{"formula": "amorphous InGaZnO4", "case": "O atom (bonded to 1 In and 3 Zn at 1.87 to 2.18 Å), defect-free, quenched sample 4", "xc": "r2SCAN with semicore states", "remark": "such values missed their lab check; a learned potential made the glass; the sign means little, as η is near 1", "oxygen-17 quadrupolar coupling C_Q [MHz]": -2.34}